Relaxed structures from a DFT study of interstitial H near the interface of amorphous Al2O3 on amorphous SiO2

They can include metastable forms and reference structures, such as a clean host or a free molecule. Learned potentials proposed many of the starting structures, and made any amorphous part.

A periodic cell (Al52HO148Si35, charge -1), relaxed in r2SCAN:
236
Lattice="11 0 0 0 11 0 0 0 24.3453" pbc="T T T"
Al 5.357 1.031 0.13
Al 2.489 2.917 0.106
Al 2.36 8.5 0.05
O 2.839 6.38 0.204
Si 7.131 7.49 0.248
O 1.012 1.981 0.308
O 4.168 8.765 0.331
Si 8.865 5.21 0.409
O 4.09 2.21 0.48
Al 5.953 4.893 0.586
O 2.368 10.365 0.562
Al 0.834 0.245 0.725
Al 10.488 2.85 0.804
O 9.433 1.555 1.142
O 7.603 4.401 1.103
O 6.067 6.612 1.167
O 8.1 8.379 1.245
Al 9.849 7.801 1.276
Al 3.803 10.059 1.617
O 5.125 0.216 1.718
O 2.602 3.714 1.704
O 9.499 6.082 1.651
O 1.868 8.091 1.71
Al 2.357 6.401 1.931
O 5.393 4.188 2.074
Al 4.14 3.012 2.175
O 10.885 3.578 2.364
Al 8.47 1.342 2.533
O 0.586 10.905 2.471
O 10.516 8.567 2.641
Al 7.399 9.159 2.837
O 7.479 10.9 2.772
O 1.155 5.568 2.881
Al 5.424 6.843 2.91
O 5.785 8.531 2.92
Al 1.239 9.241 2.949
O 7.037 2.332 3.048
Al 7.087 4.167 2.998
Al 10.296 5.187 2.982
Al 1.505 3.736 3.133
O 3.687 6.485 3.141
O 3.034 9.952 3.184
Al 5.898 0.902 3.255
O 4.404 2.019 3.594
O 8.724 4.433 3.655
Al 0.267 0.96 3.85
O 9.565 1.49 3.916
O 1.617 2.067 3.854
O 6.328 5.672 3.936
O 8.357 8.443 4.09
O 2.858 4.085 4.29
O 10.123 6.317 4.302
Al 10.196 8.046 4.388
O 0.958 8.631 4.594
Al 3.061 5.761 4.727
Al 3.825 10.335 4.709
O 5.516 10.878 4.676
Al 3.144 2.399 4.946
Al 9.061 5.26 5.316
O 0.161 0.033 5.382
Al 9.418 2.464 5.394
O 10.892 3.395 5.443
O 2.978 0.652 5.558
O 3.551 8.848 5.604
Al 6.177 6.012 5.792
O 1.877 6.461 5.831
Al 7.837 8.289 5.807
O 4.374 5.754 5.863
O 8.32 3.698 6.006
O 7.946 6.457 5.994
Al 1.879 8.3 6.098
O 7.909 10.117 6.095
O 6.057 7.8 6.217
O 9.76 8.417 6.192
Al 6.432 0.092 6.252
Al 9.644 10.492 6.391
Al 1.53 0.313 6.495
O 6.446 1.746 6.591
O 9.407 1.314 6.711
O 3.424 3.086 6.69
O 10.182 5.541 6.699
Al 4.649 8.585 6.943
Al 10.987 4.074 7.04
O 6.094 4.649 7.036
Al 7.092 3.209 7.143
O 1.637 9.766 7.225
Al 4.342 4.583 7.316
O 5.511 10.082 7.301
O 1.171 1.62 7.617
Al 9.688 6.911 7.648
Al 1.948 6.375 7.689
O 1.494 4.47 7.838
O 10.054 10.545 8.127
Al 2.398 2.9 8.194
Al 10.422 1.385 8.27
O 10.117 3.2 8.367
O 3.535 5.807 8.456
O 8.651 8.139 8.52
O 0.215 6.865 8.587
O 4.051 8.796 8.648
Al 2.28 9.02 8.736
O 8.601 5.711 8.79
O 7.379 3.269 8.947
O 4.37 3.612 9.038
Al 5.679 9.617 9.057
Al 8.876 9.753 9.149
O 7.28 10.451 9.227
H 1.267 4.885 9.328
Al 8.952 4.075 9.365
Al 7.705 7.028 9.505
O 6.205 7.94 9.772
O 2.21 10.64 9.801
O 1.956 2.689 9.913
Al 5.928 3.559 9.916
O 5.052 0.043 9.966
O 10.79 1.057 10.093
Al 3.948 5.22 10.136
O 1.389 5.258 10.254
Al 0.506 6.864 10.297
O 1.873 8.014 10.347
O 5.757 5.226 10.494
Al 6.723 0.575 10.574
Al 1.501 1.143 10.654
O 8.332 1.33 10.761
O 9.471 9.89 10.761
Al 3.648 10.593 10.841
O 9.693 4.198 10.939
Si 9.61 0.437 11.121
O 5.946 2.312 11.209
O 4.028 6.737 11.165
O 7.798 6.77 11.245
Al 5.884 6.962 11.346
Al 1.527 3.82 11.38
O 10.331 7.321 11.416
Si 2.928 7.847 11.624
O 3.339 4.129 11.671
O 3.691 9.208 11.848
O 2.922 0.815 11.887
O 6.553 10.597 11.997
O 0.895 2.277 12.129
Si 9.03 7.085 12.299
O 7.571 3.934 12.37
Si 9.143 4.28 12.455
O 10.103 0.601 12.657
Si 6.46 2.856 12.709
O 0.956 4.827 12.721
O 2.072 7.259 12.851
O 5.99 7.656 12.962
O 9.238 5.726 13.158
Si 10.758 1.95 13.273
Si 3.722 3.926 13.277
O 8.545 8.248 13.303
O 9.756 3.172 13.434
O 5.309 3.757 13.408
Si 6.258 0.091 13.466
Si 3.232 0.953 13.495
O 6.904 1.605 13.632
Si 1.698 5.882 13.65
O 4.685 0.368 13.776
O 3.094 2.532 13.841
Si 7.047 8.346 13.966
O 3.116 5.171 14.118
O 2.192 0.08 14.372
O 6.772 9.905 14.426
O 0.217 1.657 14.783
O 0.765 6.325 14.874
O 7.095 7.585 15.399
Si 1.143 0.562 15.51
O 0.277 10.357 16.112
Si 0.036 6.468 16.285
O 9.818 5.422 16.511
O 10.431 7.958 16.488
O 1.955 1.267 16.701
Si 6.886 7.742 16.978
Si 10.727 9.348 17.247
O 5.432 7.115 17.326
O 1.141 6.19 17.421
O 7.061 9.325 17.437
O 8.16 1.127 17.617
O 1.616 3.623 17.733
O 7.855 6.694 17.742
Si 8.891 5.469 17.847
O 3.145 8.056 17.847
O 8.236 3.963 17.976
O 9.451 9.936 18.021
Si 1.871 2.078 18.075
Si 7.964 10.533 18.117
Si 1.859 5.098 18.346
O 3.44 5.483 18.341
Si 4.208 6.926 18.322
O 0.78 9.102 18.433
Si 8.041 2.469 18.595
O 3.273 1.94 18.88
Si 2.291 8.925 18.893
O 2.99 10.362 18.978
O 0.741 1.394 19.052
O 9.812 5.939 19.102
O 6.545 2.271 19.218
O 7.318 10.762 19.605
O 1.165 5.104 19.818
Si 3.388 0.644 19.851
O 9.086 2.364 19.858
O 4.675 7.199 19.864
Si 6.385 0.972 20.193
O 4.879 0.458 20.338
O 2.337 8.167 20.325
Si 10.724 5.605 20.399
Si 0.764 1.174 20.679
O 2.309 0.821 21.068
Si 3.639 7.547 21.072
O 10.723 0.085 21.234
Si 9.717 2.982 21.233
O 9.765 4.57 21.192
O 0.278 2.548 21.365
O 0.058 6.701 21.504
O 6.75 1.452 21.66
O 3.309 6.241 21.937
O 4.324 8.664 22.015
O 9.932 8.858 22.118
O 8.909 2.496 22.539
Si 10.007 10.404 22.539
Si 0.061 7.823 22.654
O 8.504 10.939 22.811
Si 7.784 1.383 22.885
O 1.554 8.39 22.895
O 2.475 4.091 23.223
Si 3.386 5.406 23.314
Si 5.042 9.206 23.33
O 5.122 10.78 23.327
O 6.459 8.432 23.509
O 4.93 4.976 23.591
O 8.018 6.319 23.866
O 10.822 10.52 23.908
O 10.58 7.398 24.135
O 6.919 1.707 24.204
O 9.968 4.234 24.203

A periodic cell (Al52HO148Si35, net moment 1 μB), relaxed in r2SCAN:
236
Lattice="11 0 0 0 11 0 0 0 24.3453" pbc="T T T"
Al 2.382 8.401 0.045
Al 5.347 0.983 0.136
Al 2.497 2.894 0.133
O 2.862 6.33 0.191
Si 7.131 7.41 0.246
O 1.044 1.936 0.37
Si 8.897 5.142 0.412
O 4.191 8.682 0.356
O 4.072 2.149 0.51
Al 5.992 4.808 0.581
O 2.39 10.281 0.6
Al 0.884 0.196 0.764
Al 10.513 2.793 0.844
O 7.644 4.338 1.134
O 9.435 1.523 1.178
O 6.07 6.535 1.173
Al 9.853 7.751 1.242
O 8.094 8.302 1.25
O 9.543 6.026 1.648
Al 3.839 9.982 1.619
O 5.135 0.17 1.738
O 1.861 7.987 1.698
O 2.63 3.7 1.752
Al 2.377 6.301 1.926
O 5.428 4.105 2.076
Al 4.161 2.946 2.181
O 10.909 3.531 2.399
O 0.617 10.839 2.509
Al 8.497 1.261 2.567
O 10.521 8.507 2.62
Al 7.407 9.084 2.832
O 7.489 10.827 2.787
Al 5.429 6.767 2.909
O 5.792 8.458 2.945
Al 1.257 9.167 2.899
Al 7.122 4.1 2.998
Al 10.314 5.136 2.996
O 1.186 5.523 2.953
O 7.072 2.263 3.095
Al 1.512 3.668 3.183
O 3.686 6.421 3.168
O 3.066 9.844 3.188
Al 5.917 0.849 3.259
O 4.41 1.971 3.623
O 8.75 4.375 3.687
Al 0.307 0.862 3.913
O 1.648 1.979 3.876
O 6.358 5.608 3.929
O 9.589 1.354 3.966
O 8.378 8.373 4.089
O 10.157 6.254 4.331
O 2.781 4.04 4.403
Al 10.196 7.983 4.351
O 0.978 8.55 4.55
Al 3.851 10.265 4.694
O 5.537 10.816 4.683
Al 3.019 5.729 4.754
Al 3.147 2.317 4.976
Al 9.11 5.182 5.344
Al 9.412 2.36 5.417
O 10.886 3.289 5.423
O 0.225 10.901 5.453
O 2.98 0.522 5.594
O 3.556 8.792 5.649
O 4.386 5.692 5.82
Al 6.202 5.937 5.761
Al 7.878 8.211 5.801
O 7.986 6.384 6.013
O 1.935 6.519 6.045
Al 1.875 8.287 6.014
O 8.372 3.635 6.056
O 7.97 10.039 6.098
Al 6.505 0.035 6.215
O 6.091 7.728 6.174
O 9.82 8.332 6.193
Al 9.687 10.421 6.449
Al 1.575 0.157 6.579
O 6.54 1.674 6.593
O 3.507 2.942 6.675
O 10.269 5.459 6.728
O 9.475 1.227 6.754
Al 4.738 8.552 6.914
Al 10.98 3.92 7.031
O 6.097 4.583 7.015
Al 7.114 3.16 7.158
Al 4.339 4.502 7.243
O 5.623 10.008 7.279
O 1.663 9.537 7.354
Al 9.777 6.89 7.615
O 1.255 1.457 7.705
O 1.545 4.241 7.693
Al 1.829 5.965 7.81
H 2.905 7.482 7.99
O 10.118 10.473 8.193
Al 10.498 1.309 8.344
Al 2.505 2.803 8.255
O 3.557 5.81 8.349
O 10.122 3.107 8.384
O 0.409 6.93 8.461
O 8.738 8.118 8.525
O 4.012 8.83 8.568
O 8.679 5.688 8.755
O 7.352 3.284 8.965
O 4.25 3.581 8.965
Al 2.39 9.401 9.017
Al 5.732 9.643 9.025
Al 8.937 9.705 9.242
O 7.334 10.412 9.349
Al 8.972 4.044 9.351
Al 7.723 6.999 9.421
O 6.206 7.93 9.634
O 5.059 0.149 9.729
Al 5.819 3.644 9.837
O 1.911 2.734 9.947
O 2.415 10.873 9.976
O 10.822 1.036 10.188
Al 3.696 5.322 10.171
O 1.752 5.462 10.19
Al 0.66 6.876 10.23
O 1.867 8.221 10.31
O 5.594 5.284 10.408
Al 6.666 0.67 10.54
Al 1.568 1.247 10.828
O 9.774 4.16 10.899
O 9.52 9.87 10.853
O 8.29 1.24 10.96
O 5.906 2.417 11.125
O 3.985 6.877 11.122
Al 4.015 10.839 11.113
Si 9.646 0.417 11.224
O 7.761 6.74 11.152
Al 5.842 6.975 11.235
O 10.302 7.25 11.179
Al 1.491 3.962 11.282
Si 2.909 7.992 11.622
O 3.305 4.149 11.696
O 3.673 9.33 11.875
O 5.802 10.922 11.957
O 3.076 0.988 12.079
O 0.93 2.372 12.206
O 7.581 3.995 12.247
Si 9.043 7.077 12.152
Si 9.165 4.294 12.398
Si 6.424 2.977 12.618
O 0.885 4.956 12.616
O 10.188 0.617 12.735
O 1.981 7.383 12.777
O 6.002 7.776 12.798
O 9.253 5.757 13.059
O 8.575 8.259 13.145
Si 10.775 2.012 13.33
O 5.297 3.884 13.346
Si 3.69 4.033 13.295
O 9.714 3.195 13.416
Si 6.084 0.252 13.517
O 6.842 1.703 13.53
Si 1.623 5.992 13.573
Si 3.229 1.109 13.714
Si 7.08 8.42 13.804
O 3.102 2.695 14.02
O 3.056 5.32 14.051
O 6.891 10.024 14.137
O 4.641 0.502 14.202
O 2.116 0.214 14.456
O 0.664 6.422 14.777
O 0.151 1.761 14.872
O 7.046 7.723 15.264
Si 1.051 0.641 15.603
O 0.221 10.386 16.143
Si 10.967 6.532 16.211
O 10.323 8.002 16.44
O 9.789 5.441 16.451
O 1.829 1.306 16.829
Si 6.861 7.84 16.857
O 5.389 7.284 17.238
O 1.125 6.294 17.302
O 7.077 9.418 17.311
Si 10.673 9.35 17.257
O 8.143 1.19 17.61
O 7.79 6.731 17.582
O 1.703 3.747 17.67
Si 8.836 5.523 17.77
O 3.2 8.329 17.919
O 8.191 4.017 17.973
Si 1.865 2.223 18.136
O 9.433 9.982 18.055
Si 7.95 10.589 18.081
Si 1.852 5.24 18.263
O 3.41 5.69 18.278
Si 4.209 7.112 18.293
O 0.71 8.998 18.429
Si 8.004 2.52 18.602
O 3.295 2.007 18.868
O 9.75 6.064 19.004
Si 2.198 8.995 18.991
O 0.741 1.721 19.218
O 6.517 2.288 19.242
O 2.62 10.508 19.265
O 7.277 10.765 19.558
O 1.112 5.218 19.716
O 4.712 7.264 19.845
Si 3.325 0.783 19.932
O 9.048 2.417 19.864
O 4.827 0.4 20.238
Si 6.33 0.949 20.161
Si 10.672 5.724 20.293
O 2.323 8.103 20.34
Si 0.793 1.387 20.822
O 9.722 4.689 21.085
Si 3.653 7.512 21.058
O 2.379 1.217 21.202
Si 9.574 3.12 21.242
O 10.968 0.089 21.293
O 10.996 6.816 21.404
O 0.068 2.593 21.608
O 6.629 1.33 21.672
O 3.359 6.183 21.913
O 4.295 8.616 22.048
O 9.913 8.956 22.138
O 8.557 2.827 22.46
Si 10.106 10.496 22.549
Si 0.016 7.862 22.62
O 8.676 0.215 22.742
Si 7.713 1.5 22.84
O 1.525 8.359 22.916
O 2.486 4.051 23.238
Si 3.418 5.353 23.297
Si 5.049 9.136 23.345
O 5.117 10.708 23.367
O 6.468 8.359 23.506
O 4.951 4.904 23.6
O 8.01 6.227 23.877
O 10.837 10.497 23.973
O 10.508 7.355 24.07
O 6.876 1.714 24.202
O 10.01 4.165 24.221

A periodic cell (Al52HO148Si35, net moment 1 μB), relaxed in r2SCAN:
236
Lattice="11 0 0 0 11 0 0 0 24.3453" pbc="T T T"
Al 2.387 8.448 0.03
Al 5.357 1.007 0.131
Al 2.484 2.898 0.124
O 2.887 6.326 0.201
Si 7.124 7.398 0.253
O 1.023 1.954 0.375
O 4.192 8.709 0.35
O 4.048 2.136 0.499
Si 8.899 5.146 0.453
Al 6.001 4.79 0.592
O 2.396 10.315 0.598
Al 0.881 0.218 0.767
Al 10.505 2.81 0.886
O 9.434 1.536 1.223
O 7.651 4.342 1.176
O 6.063 6.524 1.179
Al 9.857 7.748 1.218
O 8.102 8.308 1.227
Al 3.855 10.009 1.616
O 5.154 0.195 1.736
O 9.54 6.04 1.692
O 1.855 8.012 1.666
O 2.606 3.673 1.756
Al 2.371 6.336 1.923
O 5.418 4.063 2.059
Al 4.142 2.926 2.178
O 10.891 3.557 2.443
O 0.626 10.868 2.517
Al 8.496 1.287 2.615
O 10.526 8.513 2.59
Al 7.428 9.096 2.801
O 7.51 10.838 2.812
Al 5.415 6.788 2.914
O 5.815 8.472 2.894
Al 1.266 9.188 2.87
Al 7.099 4.107 3.031
O 1.181 5.557 2.959
O 7.06 2.269 3.13
Al 10.278 5.144 3.066
Al 1.511 3.711 3.184
O 3.665 6.471 3.176
O 3.064 9.86 3.174
Al 5.908 0.856 3.279
O 4.365 1.96 3.631
O 8.717 4.401 3.743
Al 0.291 0.857 3.934
O 6.276 5.571 3.913
O 9.598 1.404 4.011
O 1.555 2.056 3.991
O 8.41 8.348 4.046
Al 10.213 7.96 4.308
O 2.798 4.081 4.383
O 10.208 6.226 4.457
O 0.984 8.524 4.492
O 5.525 10.768 4.647
Al 3.84 10.257 4.696
Al 2.986 5.773 4.757
Al 3.11 2.349 4.996
O 0.24 10.859 5.442
Al 9.378 2.369 5.487
Al 9.128 5.128 5.454
O 2.983 0.533 5.591
O 10.691 3.527 5.598
O 3.508 8.782 5.625
Al 6.15 5.894 5.749
Al 7.759 8.137 5.692
O 4.318 5.759 5.867
O 7.915 6.352 5.913
O 6.002 7.731 5.928
Al 1.836 8.324 5.978
O 8.302 3.603 6.144
O 1.897 6.566 6.11
O 7.955 9.934 6.086
O 9.919 8.388 6.164
Al 6.486 10.932 6.183
Al 9.672 10.357 6.435
O 6.54 1.582 6.473
Al 1.585 0.15 6.57
O 9.507 1.147 6.74
O 3.359 3.003 6.687
O 5.98 4.471 6.938
Al 4.698 8.429 6.878
O 10.038 5.554 7.046
Al 6.996 3.067 7.141
O 5.567 9.915 7.22
Al 10.71 3.966 7.303
Al 4.244 4.54 7.27
O 1.642 9.526 7.348
Al 10 7.215 7.535
O 1.223 1.405 7.728
O 1.35 4.244 7.801
Al 1.784 5.935 7.821
O 10.029 10.34 8.213
Al 2.39 2.824 8.282
Al 10.488 1.164 8.35
O 3.453 5.851 8.358
O 0.553 7.114 8.445
O 9.977 2.894 8.535
O 3.934 8.731 8.498
O 8.755 7.886 8.622
O 7.123 3.038 8.937
O 4.112 3.578 8.956
Al 2.401 9.404 9.006
Al 5.649 9.636 8.974
Al 7.418 6.739 9.226
Al 8.792 9.571 9.243
O 7.284 10.464 9.188
O 8.567 5.154 9.358
O 5.018 0.189 9.638
O 6.142 8.076 9.739
Al 8.783 3.344 9.799
Al 5.673 3.658 9.784
H 9.293 5.549 9.863
O 1.8 2.733 9.983
O 2.449 10.874 9.974
O 10.893 0.877 10.203
Al 3.609 5.367 10.179
O 1.661 5.497 10.23
Al 0.685 6.964 10.244
Al 6.651 0.773 10.316
O 5.521 5.305 10.368
O 1.861 8.299 10.367
O 8.405 1.483 10.556
Al 1.601 1.227 10.868
O 9.25 9.935 10.874
O 10.116 3.899 11.04
Si 9.596 0.462 11.134
O 5.869 2.44 11.08
O 7.659 6.774 11.081
O 10.22 7.191 11.074
Al 4.054 10.86 11.074
O 3.949 6.905 11.159
Al 5.805 7.074 11.244
Al 1.288 3.96 11.276
O 3.249 4.168 11.652
Si 2.912 8.047 11.665
O 5.94 10.972 11.818
O 3.706 9.377 11.908
O 3.14 1.033 12.038
O 7.8 3.824 11.964
Si 8.941 7.062 12.052
O 0.914 2.247 12.311
Si 9.34 4.247 12.448
Si 6.493 3.026 12.501
O 9.887 0.727 12.691
O 0.877 4.938 12.701
O 1.947 7.414 12.784
O 5.974 7.808 12.839
O 9.204 5.745 12.97
O 8.57 8.225 13.103
O 5.409 4.018 13.187
Si 3.766 4.096 13.203
Si 6.184 0.291 13.392
O 6.918 1.762 13.422
Si 10.706 1.95 13.387
O 9.768 3.24 13.609
Si 1.661 6.003 13.589
Si 3.324 1.165 13.669
Si 7.096 8.453 13.787
O 3.268 2.75 13.982
O 3.133 5.369 13.993
O 4.742 0.521 14.082
O 6.972 10.075 14.056
O 2.231 0.282 14.449
O 0.729 6.426 14.817
O 0.06 1.529 14.889
O 7.074 7.792 15.263
Si 1.138 0.579 15.607
Si 0.003 6.521 16.234
O 0.469 10.245 16.173
O 9.822 5.428 16.452
O 10.335 7.98 16.473
O 1.843 1.354 16.808
Si 6.893 7.872 16.857
O 5.419 7.323 17.247
O 1.154 6.295 17.333
Si 10.74 9.318 17.277
O 7.127 9.441 17.324
O 8.162 1.225 17.593
O 7.821 6.747 17.561
O 1.733 3.756 17.704
Si 8.855 5.531 17.761
O 3.204 8.323 17.931
O 8.185 4.038 17.959
O 9.504 10.06 17.978
Si 1.884 2.224 18.144
Si 8.004 10.625 18.063
Si 1.89 5.248 18.291
O 3.45 5.696 18.292
Si 4.24 7.126 18.301
O 0.696 8.94 18.512
Si 8.014 2.544 18.593
O 3.316 1.989 18.866
O 9.769 6.053 19
Si 2.205 8.974 19.017
O 0.763 1.702 19.218
O 6.53 2.296 19.235
O 2.624 10.495 19.265
O 7.342 10.792 19.55
O 1.145 5.233 19.74
O 9.068 2.452 19.849
Si 3.348 0.763 19.927
O 4.749 7.279 19.851
Si 6.357 0.951 20.146
O 4.859 0.377 20.208
Si 10.695 5.737 20.292
O 2.354 8.088 20.362
Si 0.814 1.374 20.826
O 9.763 4.703 21.104
Si 3.693 7.513 21.068
O 2.403 1.2 21.2
Si 9.6 3.133 21.236
O 10.984 0.085 21.317
O 10.998 6.858 21.377
O 0.089 2.589 21.598
O 6.64 1.338 21.659
O 3.404 6.19 21.929
O 4.305 8.642 22.049
O 9.893 8.965 22.169
O 8.573 2.845 22.446
Si 0.009 7.869 22.619
Si 10.104 10.506 22.569
O 8.683 0.241 22.757
Si 7.718 1.527 22.831
O 1.514 8.383 22.917
O 2.492 4.061 23.235
Si 3.44 5.352 23.309
Si 5.068 9.147 23.346
O 5.162 10.717 23.371
O 6.467 8.338 23.502
O 4.969 4.885 23.602
O 8.014 6.214 23.9
O 10.829 10.496 23.998
O 10.512 7.317 24.057
O 6.873 1.765 24.184
O 10.009 4.172 24.253

A periodic cell (Al52HO148Si35, charge -1), relaxed in r2SCAN:
236
Lattice="11 0 0 0 11 0 0 0 24.3453" pbc="T T T"
Al 2.233 8.805 0.136
Al 5.482 0.969 0.192
Al 2.56 2.783 0.184
O 1.008 1.988 0.347
Si 7.123 7.379 0.329
O 3.24 6.011 0.448
O 4.065 8.962 0.364
Si 8.903 5.17 0.494
O 4.129 2.029 0.563
Al 6.027 4.832 0.719
Al 10.646 2.958 0.945
O 1.781 10.274 0.907
Al 0.376 0.373 0.951
O 8.194 8.36 1.132
Al 9.942 7.763 1.153
O 7.702 4.341 1.252
O 9.733 1.54 1.379
O 6.194 6.521 1.381
O 1.921 7.93 1.64
O 9.59 6.075 1.718
O 5.401 0.184 1.802
O 2.635 3.472 1.859
Al 2.643 6.411 2.024
Al 4.55 9.646 1.994
O 5.453 3.975 2.102
Al 4.204 2.814 2.236
O 0.036 3.757 2.489
O 10.594 8.592 2.484
O 5.912 8.642 2.602
O 0.493 0.019 2.75
Al 8.632 1.335 2.7
Al 7.632 9.171 2.668
Al 1.39 9.389 2.653
O 7.719 10.863 2.907
O 7.156 2.267 3.12
Al 7.095 4.078 3.08
Al 10.18 5.157 3.141
O 3.237 9.844 3.139
Al 1.668 3.797 3.309
O 1.586 5.636 3.252
O 3.872 6.676 3.309
Al 5.612 6.968 3.338
Al 6.013 0.886 3.413
O 4.451 1.901 3.723
O 8.708 4.415 3.808
O 8.49 8.252 3.887
O 6.291 5.421 4.024
Al 0.306 0.988 4.143
O 9.623 1.54 4.139
O 1.558 2.204 4.232
Al 10.361 7.995 4.221
O 1.073 8.65 4.359
O 3.074 4.092 4.465
O 10.255 6.24 4.501
O 5.542 10.583 4.554
Al 2.963 5.852 4.712
Al 3.837 10.198 4.76
Al 3.2 2.361 5.088
O 5.974 7.696 5.11
Al 7.715 8.096 5.451
O 3.033 0.517 5.648
Al 9.24 2.372 5.633
Al 9.118 5.089 5.552
O 0.257 10.923 5.572
O 10.509 3.614 5.722
O 3.49 8.718 5.652
Al 6.148 5.856 5.81
Al 1.772 8.365 5.923
O 6.616 1.448 5.956
O 4.293 6.008 5.994
O 7.909 6.397 5.962
O 8.03 9.825 5.956
O 1.811 6.599 6.084
O 10.095 8.398 6.117
Al 6.524 10.748 6.065
O 8.122 3.596 6.205
Al 9.716 10.301 6.45
Al 1.635 0.165 6.655
O 9.432 1.109 6.827
O 3.366 3.003 6.785
Al 4.729 8.039 6.775
O 5.855 4.387 6.928
Al 6.735 2.843 6.962
O 5.655 9.607 7.033
O 9.878 5.548 7.23
Al 4.147 4.627 7.34
Al 10.674 4.003 7.417
O 1.616 9.523 7.352
Al 9.924 7.27 7.528
O 1.204 1.425 7.781
O 1.332 4.284 7.809
Al 1.705 6.003 7.784
O 9.973 10.271 8.24
Al 10.463 1.115 8.374
Al 2.375 2.867 8.36
O 3.348 5.965 8.352
O 0.471 7.14 8.448
O 8.51 7.929 8.433
O 3.918 8.748 8.434
Al 6.809 7.179 8.534
O 6.485 2.368 8.628
O 9.99 2.882 8.597
Al 5.491 9.693 8.816
O 4.03 3.745 9.038
Al 2.382 9.364 8.991
O 7.15 10.577 8.951
Al 8.593 9.6 9.175
O 4.83 0.226 9.441
Al 5.874 3.783 9.612
O 7.728 4.382 9.577
O 6.128 8.25 9.775
Al 6.469 1.02 9.924
O 1.732 2.726 10.033
Al 8.978 3.208 9.995
O 2.337 10.842 9.958
Al 3.602 5.35 10.136
O 5.493 5.447 10.143
O 10.796 0.843 10.225
H 7.771 5.191 10.171
Al 0.649 6.957 10.237
O 1.614 5.486 10.257
O 1.866 8.255 10.345
O 8.349 1.553 10.451
O 8.995 9.973 10.82
Al 1.525 1.191 10.88
O 5.927 2.656 11.021
O 7.677 6.581 11.017
O 10.201 7.297 11.036
Al 4.014 10.883 10.98
Si 9.442 0.462 11.103
O 10.138 3.931 11.144
O 3.963 6.885 11.139
Al 5.866 7.023 11.147
Al 1.322 3.985 11.317
O 5.836 0.126 11.59
Si 2.942 8.033 11.629
O 3.236 4.188 11.671
O 3.71 9.389 11.827
O 3.087 1.035 11.975
Si 8.921 7.033 11.974
O 7.863 3.865 12.245
O 0.857 2.14 12.357
Si 6.489 3.081 12.501
Si 9.405 4.287 12.597
O 9.68 0.788 12.653
O 0.906 4.921 12.764
O 1.991 7.417 12.778
O 5.957 7.731 12.763
O 9.325 5.819 12.997
O 8.517 8.207 13.01
Si 6.113 0.301 13.185
Si 3.768 4.102 13.212
O 5.401 4.06 13.208
O 6.84 1.752 13.356
Si 10.632 1.876 13.409
Si 3.29 1.151 13.601
Si 1.701 6.023 13.6
O 9.884 3.266 13.733
Si 7.05 8.446 13.684
O 6.911 10.074 13.816
O 4.697 0.46 13.953
O 3.267 2.731 13.953
O 3.151 5.367 14.032
O 2.212 0.27 14.412
O 0.783 6.493 14.824
O 10.92 1.277 14.868
O 7.006 7.89 15.218
Si 1.133 0.514 15.589
Si 0.073 6.531 16.245
O 0.628 10.168 16.288
O 9.91 5.416 16.443
O 10.377 7.968 16.534
O 1.798 1.428 16.711
Si 6.923 7.909 16.822
O 1.234 6.289 17.33
O 5.481 7.353 17.326
O 7.204 9.463 17.324
O 7.883 6.761 17.449
Si 10.805 9.285 17.359
O 8.244 1.238 17.568
O 1.793 3.75 17.725
Si 8.905 5.55 17.718
O 8.225 4.062 17.908
O 3.246 8.287 18.012
O 9.573 10.076 18.019
Si 1.9 2.199 18.099
Si 8.071 10.651 18.069
Si 1.946 5.24 18.305
O 3.511 5.675 18.334
Si 4.302 7.107 18.375
Si 8.055 2.57 18.544
O 0.714 8.858 18.617
O 3.339 1.894 18.777
O 9.785 6.077 18.984
O 6.548 2.324 19.128
Si 2.232 8.899 19.106
O 0.795 1.648 19.176
O 2.638 10.422 19.353
O 7.386 10.857 19.545
O 1.155 5.222 19.729
O 9.084 2.495 19.82
Si 3.376 0.731 19.906
O 4.795 7.223 19.935
Si 6.373 1.02 20.1
O 4.901 0.382 20.167
Si 10.713 5.751 20.279
O 2.394 7.986 20.43
Si 0.857 1.401 20.804
O 9.752 4.74 21.095
O 2.448 1.227 21.166
Si 9.652 3.158 21.203
Si 3.742 7.464 21.164
O -0.001 0.162 21.363
O 0.071 6.862 21.356
O 0.179 2.688 21.489
O 6.6 1.55 21.587
O 3.506 6.184 22.099
O 4.307 8.693 22.056
O 9.964 8.97 22.086
O 8.71 2.768 22.448
O 8.536 0.154 22.479
Si 10.021 10.517 22.512
Si 0.067 7.886 22.588
Si 7.718 1.521 22.739
O 1.547 8.435 22.957
O 2.707 3.938 23.283
O 5.306 10.746 23.342
Si 3.648 5.236 23.421
Si 5.038 9.198 23.367
O 5.218 4.821 23.578
O 6.343 8.27 23.622
O 8.017 6.22 23.94
O 10.531 7.287 23.987
O 10.514 10.582 24.022
O 7.007 1.701 24.172
O 10.014 4.207 24.279
